Simulation summary

Rb2BaSn2Se4 (C2/m), P substituting for Se (6-fold site), 1 in 12; r²SCAN; theoretical widest gap near the Fermi level: 0.735 eV; theoretical gap between filled and empty levels: 0.000 eV
α-PbO2-type germania, Ta dopant on a Ge site, 25% Ta substitution; optB86b-vdW; theoretical widest gap near the Fermi level: 2.441 eV; theoretical gap between filled and empty levels: 0.000 eV [measured: undoped GeO2 (amorphous): optical gap 5.63 eV]
CaGa$_2$As$_2$O$_7$ (R32), S dopant on an O site (2-fold site), 4.76% S substitution; r²SCAN; theoretical widest gap near the Fermi level: 3.791 eV; theoretical gap between filled and empty levels: 3.791 eV
SnSi5 (P1); TASK; theoretical widest gap near the Fermi level: 0.590 eV; theoretical gap between filled and empty levels: 0.590 eV
In$_3$Ga$_4$AlAs$_8$ (Amm2), neutral Ga vacancy defect, calculated in a cell of 32 atoms; HSE06; theoretical widest gap near the Fermi level: 0.711 eV; theoretical gap between filled and empty levels: 0.000 eV
InGa$_3$Se$_4$Te$_2$ (Cm), S dopant on a Te site (next to 3 Ga), 25% S substitution; HSE06; theoretical widest gap near the Fermi level: 1.464 eV; theoretical gap between filled and empty levels: 1.464 eV
SnSb$_2$Te$_4$ (R$\bar{3}$m), Ru dopant on a Sn site, 1/4 substitution; r2SCAN+rVV10; theoretical widest gap near the Fermi level: 0.301 eV; theoretical gap between filled and empty levels: 0.301 eV
Cs$_2$SbSnH (P$\bar{1}$), neutral Cu at an interstitial site, calculated in a cell of 30 atoms; DSH; theoretical widest gap near the Fermi level: 1.035 eV; theoretical gap between filled and empty levels: 1.035 eV; net spin moment of the cell: 1 μB; largest spin moment on one atom: 0.191 μB